Q: What does r2SCAN meta-GGA give for a single iridium impurity atom in orthorhombic PtSi₂ (Pnnm, no. 58)?
A: The heat of solution of Ir is -1.39 eV, the heat of solution of Ir at saturation is 0.40 eV and the change of volume by one atom of Ir is -1.3 Å³.

Q: What does r2SCAN meta-GGA give for a single iridium impurity atom in orthorhombic Hf₃CN₂ (Immm, no. 71)?
A: The heat of solution of Ir is 2.61 eV, the heat of solution of Ir at saturation is 3.05 eV and the change of volume by one atom of Ir is 4.4 Å³.

Q: What does r2SCAN meta-GGA give for a single iridium impurity atom in orthorhombic Ti₄N (Cmmm, no. 65)?
A: The heat of solution of Ir is -0.63 eV, the heat of solution of Ir at saturation is 1.83 eV and the change of volume by one atom of Ir is -4.6 Å³.

Q: What does r2SCAN meta-GGA give for a single iridium impurity atom in monoclinic Hf₅N₂ (C2/c, no. 15)?
A: The heat of solution of Ir is 0.57 eV, the heat of solution of Ir at saturation is 2.91 eV and the change of volume by one atom of Ir is 19.0 Å³.